Stillinger-Weber (force field) run on Cd3HgS2Te2 (space group R3m) finished: G_Hill = 23.22 GPa, aggregate Young's modulus Y (VRH) = 60.04 GPa, c11 = 76.45 GPa, c12 = 30.56 GPa, c13 = 32.47 GPa, c33 = 93.05 GPa
r2SCAN run on Ru2CuAl3 (space group P3m1), on the lattice of Ag2CuAl3 finished: mean nearest-neighbor separation = 2.667 Å, ⟨d⟩ from the Ru site to its 12 NNs = 2.768 Å
r2SCAN run on Sn5S2SeTe2 (space group C2/m) finished: softest optical mode frequency at q = 0 (negative if unstable) = -78.30 cm⁻¹
PBEsol run on WMo2Re (space group P4/mmm) finished: computed band gap Eg = 0.00 eV
PBEsol run on Cs2KRbPt2C4 (space group Cm), -3% biaxial (010) strain at constant perpendicular cell length (remark: without LO-TO splitting) finished: highest phonon wavenumber at q = 0 (without LO–TO splitting) = 1927 cm⁻¹
MACE-MPA-0 (machine-learned potential) run on Fe2Pt2Al (space group C2/m) finished: E_f = -0.46 eV per atom
MS-B86bl run on In7As2Sb5 (space group R3m) (remark: doubtful: it includes the strain energy of another functional's geometry) finished: E_f = -0.13 eV per atom
MACE-MPA-0 (machine-learned potential) run on LiIBr2 (space group P6_3/mmc), uniaxially strained by +2% along [1-100] finished: strain energy Es = 0.647 meV/atom, σ (uniaxial, tension positive) = 0.325 GPa